Simulation summary

Compound, System, Method, Remark, Gibbs free energy barrier at 25 °C (largest rise from the reactants or any preceding minimum) [kJ/mol], log10(k_Eyring/s⁻¹) per bond at 25 °C with 1 mol/L pre-associated etchant
the aqueous cleavage of the Si-N bond of Si(OSiH3)3-NHSiH3 (a cluster model of silicon oxynitride) by H3PO4 with H3O⁺, "3 further explicit waters, etchant at 1 mol/L, its parts already together, associative path", ωB97M-V/SMD//B3LYP-D4, this method missed its lab check; ωB97M-V's Si-N barriers are far below those from measured etch rates, 37.7, 6.2